Calculated properties

Crystal; Space group; System; Functional; Remark; Result
Si(001) with an overlayer of Al2O3; -; "O atom (bonded to 3 Al at 1.77 to 1.97 Å; 2.3 Å from the defect's centre; 5.2 Å into the amorphous Al2O3 from the interface) at an O vacancy (charge +2; 6.7 Å into the amorphous Al2O3 from the interface) in a stack"; PBEsol ΔSCF on HSE06 geometries; "atoms' shifts narrowly missed their lab check; one small model of the interface; includes a wider rearrangement of the stack; atoms move off their sites"; "O 1s chemical shift from the average binding energy in the bulk-like region of the amorphous Al2O3 in the absence of the defect 0.06 eV; initial-state term of the O 1s XPS chemical shift, measured from the mean peak position within the amorphous Al2O3 layer of the model without the defect 0.16 eV; final-state term in ΔEB(O 1s), taking the interior mean of the defect-free amorphous Al2O3 as zero -0.10 eV"
CH3CH2OH* dissociation to CH3CHOH* and H* on the Ir(111) surface with 1.9 preadsorbed EtCp ligands per nm²; -; supercell area of 1.61 nm²; harmonic transition-state theory on rev-vdW-DF2; "this method missed its lab check on clean surfaces' barriers; any barrier to entering the layer is left out"; log₁₀ of the reaction probability per gas-surface collision at 300 °C, without blocking by the layer -2.7
amorphous SiO2 with 4.1 OH per nm²; -; "reaction O-H* + O-Sb(OEt)2* → (O)2Sb(OEt)* + EtOH (later ligand exchange; following O-H* + Sb(OEt)3 → O-Sb(OEt)2* + EtOH; the grafted Sb is bonded to one O of the surface), 1.45 nm² cell"; HSE06-D3(BJ)//r2SCAN+rVV10; "not checked against measurements; one patch of a glass that a learned potential made"; "reaction energy with products at infinite separation 0.80 eV; E_rxn, adsorbed final state, no desorption 0.66 eV; energy cost of desorbing the gaseous product from the surface 0.14 eV"
m-zirconium dioxide; -; Si substitutional on Zr paired with a Si substitutional on Zr, charge +1, spin 1/2, about C1 symmetry, nucleus: Si with 4 O at 1.64 to 1.66 Å, part of the defect, 2.89 Å from the atom with the most spin; PBEsol on HSE06 geometries; the isotropic part lacks core polarization; "²⁹Si isotropic hyperfine coupling constant 16.0 MHz; b(²⁹Si) (A∥ = a + 2b) -0.59 MHz"
Cl_i in amorphous InGaZnO4; -; charge -1, as a chloride ion, with Cl bonded to Zn at 2.63 Å, In at 2.69 Å, Zn at 2.81 Å, In at 2.96 Å; r2SCAN; a learned potential made the glass; "maximum harmonic wavenumber ν̃_max of the defect atoms, host held fixed 233 cm^-1; Bader charge on that Cl atom -0.72 e"
pristine α-Al2O3(0001); -; "C atom (in C9H24HfN3; bonded to 3 H and N; one of 3 alike) of the adsorbed product of the step Hf(NEtMe)4 → Hf(NEtMe)3* + NEtMe*, coverage = 0.73/nm2"; r2SCAN ΔSCF on r2SCAN+rVV10 geometries; "not checked against measurements; the product may have lower forms"; "carbon 1s core-electron binding-energy shift relative to C bonded to 3 H and N in gaseous Hf(NEtMe)4, averaged over 4 such atoms -0.38 eV; initial-state contribution to the C 1s core-level binding-energy shift relative to C bonded to 3 H and N in gaseous Hf(NEtMe)4, averaged over 4 such atoms 0.36 eV; final-state effect on the carbon 1s binding-energy shift relative to carbon bonded to 3 H and N in gas-phase Hf(NEtMe)4, averaged over 4 such sites -0.74 eV"
tetragonal STO; I4/mcm; Mn substitutional on Ti, charge -1, spin 2, about C1 symmetry, nucleus: Mn with 6 O at 1.92 to 2.10 Å, part of the defect and with the most spin; DD-PBE0 on HSE06 geometries; "not checked against measurements; some of the distortion may be the host's own"; nuclear quadrupole coupling constant of ⁵⁵Mn -57.3 MHz
β-Si3N4(0001) with surface densities of 6.0 nm⁻² for NH2 and 6.0 nm⁻² for NH; -; "band of the rock of CH3 bonded to N (mixed with the rock of CH3 bonded to C; the higher in wavenumber of 2 such; 2 modes per cell) at the reacting site before the step N-Hf(NH2)(NEtMe)2* + NH3 → N-Hf(NH2)2(NEtMe)* + HNEtMe (earlier: Hf(NEtMe)4 binds at N-H and loses NEtMe as HNEtMe, then NH3 replaces the grafted group's NEtMe with NH2, releasing HNEtMe), 1.5 nm² surface cell"; r2SCAN+rVV10; -; share of the assigned vibration in the band 38 %
gas-phase ligand exchange Co(Me-amd)2 + Al(CH3)3 → Co(Me-amd)(CH3) + Al(Me-amd)(CH3)2; -; Me-amd: N,N'-dimethylacetamidinate; transition-state theory with Eckart tunneling on ωB97M-V//ωB97X-D3(BJ); "not checked against measurements; in ωB97M-V at 300 °C it's limited by collisions, so only an upper bound; overstated, as the saddle lies below the reactants"; "log10 of the high-pressure-limit rate constant (cm³ molecule⁻¹ s⁻¹) at 100 °C -9.5; log10 of the high-pressure-limit rate constant (cm³ molecule⁻¹ s⁻¹) at 200 °C -9.5; log10 of the high-pressure-limit rate constant (cm³ molecule⁻¹ s⁻¹) at 300 °C -9.7; log10 of the high-pressure-limit rate constant (cm³ molecule⁻¹ s⁻¹) at 400 °C -10.2"
gaseous GaMe2; -; name: dimethylgallium; binary-encounter-Bethe (BEB) theory on G0W0 levels//ωB97X-D3(BJ); this method missed its lab check; peak electron-impact TICS 10.3 Å²
MgO; Fm-3m; Al on Mg's site next to a vacancy of Mg, charge +1, spin 1, about C2v symmetry, nucleus: Mg with 6 O at 2.04 to 2.15 Å, 2.15 Å from the atom with the most spin, mean of 4 alike; r2SCAN on HSE06 geometries; -; "CQ(²⁵Mg) 2.25 MHz; integrated spin magnetization in the atom's Voronoi volume -0.005 electrons"
SiH3CH3 adsorbed on the Si-terminated NiSi2(111) surface pre-covered by 15.6 Ni nm⁻²; -; supercell area of 1.15 nm²; rev-vdW-DF2; "this method missed its lab check on clean surfaces; it binds differently on the clean surface"; change in adsorption energy relative to the clean surface (positive = weaker binding) -1.34 eV